{"compound": "low-cristobalite SiO₂(101) carrying 4.9 single silanol (≡Si–OH) sites per nm²", "system": "etch step (*O)3SiH + HF(g) + H2O(g) → (*O)2SiHF + *OH + H2O(g) (HF breaking the Si-O back bond, with H2O as the proton's relay), A_cell = 1.63 nm²", "method": "HSE06-D3(BJ)//r2SCAN+rVV10 with a CCSD(T) cluster correction", "remark": "not checked against measurements", "co-adsorption energy of both molecules before reaction (negative if bound) [eV]": -1.20, "reaction energy (from the separated reactants to the separated products) [eV]": 0.09, "reaction energy (from the separated reactants to the adsorbed products, before desorption) [eV]": -0.37}
{"compound": "Si0.5Ge0.5(100)-(2×1), with one H on each dimer atom", "system": "etch step (*Ge)(*GeH)(*Si)SiH + HF(g) + HF(g) → (*Ge)(*GeH)(*Si)SiF + HF(g) + H2(g) (HF replacing H, with a second HF as the proton's relay), at a site where one Si atom starts bonded to H at 1.49, Si at 2.36, Ge at 2.40, Ge at 2.45 Å, 1.22 nm² cell", "method": "ωB97M-V//r2SCAN+rVV10", "remark": "not checked against measurements; one random arrangement of the alloy", "co-adsorption energy of both molecules before reaction (negative if bound) [eV]": -0.50, "reaction energy (from the separated reactants to the separated products) [eV]": -0.96, "reaction energy (from the separated reactants to the adsorbed products, before desorption) [eV]": -1.39, "desorption energy of both gaseous products [eV]": 0.43}
{"compound": "H-terminated Si(111) with one H per top-layer Si atom", "system": "etch step (*Si)3SiH + HF(g) + NH3(g) → (*Si)3SiF + H2(g) + NH3(g) (HF replacing H, with NH3 as the proton's relay), 1.15 nm² slab cell", "method": "RPBE//r2SCAN+rVV10", "remark": "not checked against measurements", "co-adsorption energy of both molecules before reaction (negative if bound) [eV]": -0.36, "reaction energy (from the separated reactants to the separated products) [eV]": -0.85, "reaction energy (from the separated reactants to the adsorbed products, before desorption) [eV]": -0.85, "desorption energy of both gaseous products [eV]": 0.01}
{"compound": "β-Si3N4(0001) with 6.0 Si-H and 6.0 NH per nm²", "system": "etch step (*N)2(*NH)SiH + HF(g) + H2O(g) → (*N)2(*NH)SiF + H2(g) + H2O(g) (HF replacing H, with H2O as the proton's relay), 1.50 nm² slab cell", "method": "rev-vdW-DF2//r2SCAN+rVV10", "remark": "not checked against measurements", "co-adsorption energy of both molecules before reaction (negative if bound) [eV]": -0.90, "reaction energy (from the separated reactants to the separated products) [eV]": -1.51, "reaction energy (from the separated reactants to the adsorbed products, before desorption) [eV]": -1.84, "desorption energy of both gaseous products [eV]": 0.33}
{"compound": "GaN(0001) with 75% of the surface Ga atoms terminated by OH and 25% by H₂O", "system": "etch step *Ga + *OH + HF(g) + H2O(g) → *Ga-F + H2O(g) + H2O(g) (HF turning OH into H2O, with H2O as the proton's relay), 1.05 nm² slab cell", "method": "RPBE//r2SCAN+rVV10", "remark": "not checked against measurements; other bonds change too; the polar slab has an unscreened field; the surface is metastable, as it has a lower form", "co-adsorption energy of both molecules before reaction (negative if bound) [eV]": -0.61}
{"compound": "Ge(100)-(2×1), with one Cl on each dimer atom", "system": "etch step (*Ge)2(*GeCl)GeCl + H2O(g) + H2O(g) → (*Ge)2(*GeCl)Ge(OH) + HCl(g) + H2O(g) (H2O replacing Cl, with a second H2O as the proton's relay), 1.28 nm² cell", "method": "HSE06-D3(BJ)//r2SCAN+rVV10 with a ωB97M-V cluster correction", "remark": "not checked against measurements", "co-adsorption energy of both molecules before reaction (negative if bound) [eV]": -0.98, "reaction energy (from the separated reactants to the separated products) [eV]": 0.57, "reaction energy (from the separated reactants to the adsorbed products, before desorption) [eV]": -0.10, "desorption energy of both gaseous products [eV]": 0.67}